At the r2SCAN-D4//ωB97X-D3(BJ) level, the gas-phase ion-pair formation e⁻ + Co(acac)3 → Co(acac)2⁺ + acac⁻ + e⁻ (acac: acetylacetonato) (remark: not checked against measurements) shows a thermochemical threshold energy at 0 K of 6.75 eV.

At the r2SCAN-D4//ωB97X-D3(BJ) level, the gas-phase dissociative ionization e⁻ + SiPhCl3 → SiCl3⁺ + Ph + 2 e⁻ (remark: not checked against measurements) shows a thermochemical threshold energy at 0 K of 11.99 eV.

At the ωB97M-V//ωB97X-D3(BJ) level, the gas-phase dissociative electron attachment e⁻ + MoMeF → MoMe⁻ + F (remark: not checked against measurements) shows a thermochemical threshold energy at 0 K of 4.64 eV.

According to B2GP-PLYP-D3(BJ)//ωB97X-D3(BJ), the gas-phase dissociative electron attachment e⁻ + ZnH(NEt2) → Zn(NEt2) + H⁻ (remark: not checked against measurements) has a thermochemical threshold energy at 0 K of 2.92 eV.

According to PBE0-D3(BJ)//ωB97X-D3(BJ), the gas-phase dissociative electron attachment e⁻ + HtBu-amd → CH3C(NH)NC(CH3)3⁻ + tBu (parent molecule: N,N'-di-tert-butylacetamidine) (remark: not checked against measurements) has a thermochemical threshold energy at 0 K of 1.14 eV.

According to B2GP-PLYP-D3(BJ)//ωB97X-D3(BJ), the gas-phase dissociative electron attachment e⁻ + Htriaz → (CH3)2CHNN + NHiPr⁻ (parent molecule: 1,3-diisopropyltriazene) (remark: not checked against measurements) has a thermochemical threshold energy at 0 K of 1.22 eV.

According to PBE0-D3(BJ)//ωB97X-D3(BJ), dissociative ionization of gas-phase WSF3 by electron impact to give WSF2⁺ + F + 2e⁻ (remark: not checked against measurements) has a thermochemical threshold energy at 0 K of 13.59 eV.

According to B2GP-PLYP-D3(BJ)//ωB97X-D3(BJ), the gas-phase dissociative electron attachment e⁻ + Mg(tBu)Cl → Mg(tBu) + Cl⁻ (remark: not checked against measurements) has a thermochemical threshold energy at 0 K of 1.23 eV.